First-principles data

We ran LDA on Cd4HgSTe4 [Cm] (remark: doubtful: it includes the strain energy of another functional's geometry) and found that its formation energy is -0.3 eV/atom.

We ran HSE on BeCaTe₂ [I-42d, #122] and found that its formation energy is -1.0 eV/atom.

We ran PET-OMat-S (machine-learned potential) on AsCCr₄Mn₂ [P-3m1, #164] and found that its formation energy is 0.1 eV/atom.

When Au₂BiLaS₄ [P2/m, #10] is calculated with GGA-PBEsol, the formation energy is -0.6 eV/atom.

We ran PET-OMat-S (machine-learned potential) on C₂HfMo₃N₂ [R-3m, #166] and found that its formation energy is -0.3 eV/atom.

When FeIrMoPb [R3m, #160] is calculated with r2SCAN-L (remark: doubtful: it includes the strain energy of another functional's geometry), the formation energy is 0.5 eV/atom.

When C₂GaMo₄Ni [P-6m2, #187] is calculated with SevenNet-0 (machine-learned potential), the formation energy is -0.1 eV/atom.

When Cr4C3O [Cmmm] is calculated with r²SCAN, the formation energy is -0.4 eV/atom.

When As₃B₄In₂N₃ [Amm2, #38] is calculated with LDA (remark: doubtful: it includes the strain energy of another functional's geometry), the formation energy is 0.3 eV/atom.

When MoS₅Se₃Sn₃ [Cm, #8] is calculated with mBEEF (remark: doubtful: it includes the strain energy of another functional's geometry), the formation energy is -0.3 eV/atom.

We ran vdW-DF-C09 on AgF₄Sc [P4/mmm, #123] (remark: doubtful: it includes the strain energy of another functional's geometry) and found that its formation energy is -3.1 eV/atom.

When Ni₄Si₃Ti [Cmm2, #35] is calculated with GGA-PBEsol, the formation energy is -0.5 eV/atom.

We ran GAM on Ga₂GeIn₂MgO₈ [Cm, #8] (remark: doubtful: it includes the strain energy of another functional's geometry) and found that its formation energy is -1.4 eV/atom.

When FeVP2O8F2 [P-1] is calculated with GGA-PBEsol, the formation energy is -2.2 eV/atom.

We ran GGA-PBEsol on Cs2KRbSe6 [Cm] and found that its formation energy is -0.8 eV/atom.

When Ba2CaReO6 [I4/m] is calculated with r²SCAN, the formation energy is -2.8 eV/atom.

When AgNiRhRu [Cmm2, #35] is calculated with r²SCAN, the formation energy is 0.4 eV/atom.

When BaNiPb3 [I4mm] is calculated with r²SCAN, the formation energy is -0.4 eV/atom.

When CdMg₄S₆Sn [P2/m, #10] is calculated with GGA-PBEsol, the formation energy is -1.1 eV/atom.

When C16H14IN3Te2 [P1] is calculated with PBEsol+D3(BJ) (remark: doubtful: it includes the strain energy of another functional's geometry), the formation energy is 0.1 eV/atom.

We ran LDA on MoS₂Se₂W [P-6m2, #187] and found that its formation energy is -0.8 eV/atom.

As measured, RhSi (P213) has a formation enthalpy of -122.17 kJ/mol. We ran GGA-PBEsol on RhSi [C2/m, #12] and found that its formation energy is -0.8 eV/atom.

When MgTe₃Zn₂ [Cc, #9] is calculated with MACE-MPA-0 (machine-learned potential), the formation energy is -0.6 eV/atom.

We ran r²SCAN on CoRu₈ [I4/mmm, #139] and found that its formation energy is 0.4 eV/atom.

Experimentally, O5Sb2 (C2/c) has a formation enthalpy of -971.9 kJ/mol (298 K). When O₅Sb₂ [Pbam, #55] is calculated with r²SCAN, the formation energy is -1.4 eV/atom.

Measurements on ZnS (sphalerite, F-43m) find a formation enthalpy of -202.9 kJ/mol (298 K). We ran GGA-PBEsol on wurtzite ZnS [P63mc] (started as wurtzite) and found that its formation energy is -0.8 eV/atom.

When Mo₈TiV₃ [P-4m2, #115] is calculated with r²SCAN, the formation energy is 0.3 eV/atom.

When AgGaNi₄ [Cmmm, #65] is calculated with r²SCAN, the formation energy is 0.0 eV/atom.

When NbO₆Ti₂ [P-31m, #162] is calculated with r²SCAN, the formation energy is -3.1 eV/atom.

When AsGa₅InSb₅ [P3m1, #156] is calculated with r²SCAN, the formation energy is -0.3 eV/atom.

We ran HSE on Nb4W2Si3Ge [Imma] (remark: doubtful: it includes the strain energy of another functional's geometry) and found that its formation energy is -0.5 eV/atom.

We ran MACE-MPA-0 (machine-learned potential) on LiPt₄Sc₅ [P4/mmm, #123] and found that its formation energy is -1.0 eV/atom.